First-principles data

orthorhombic HfMoGe (Pnma) by r2SCAN => d_max from Hf to its first coordination shell 3.130 Å